{"formula": "orthorhombic MgIr2Sn2", "sg": "Pmmn, no. 59", "case": "neutral Mg vacancy (V_Mg), vs. pure elements, 30 atoms/cell", "xc": "SevenNet-l3i5 (machine-learned potential)", "energy of formation [eV]": 2.2}
{"formula": "orthorhombic HfMoS2TeSe", "sg": "Imm2, no. 44", "xc": "PBEsol", "formation energy [eV per atom]": -0.9}
{"formula": "tetragonal HfCu4Zn4", "sg": "I4/mmm, no. 139", "case": "In at the Zn position (In_Zn), 1-in-12 replacement", "xc": "LDA", "density of states within about 0.4 eV of the Fermi energy [states/eV per atom]": 0.333}
{"formula": "monoclinic Nb5TiC6", "sg": "C2/m, no. 12", "case": "(010)-oriented surface, t_film = 4.7 Å", "xc": "PBEsol", "surface energy [J m-2]": 3.7}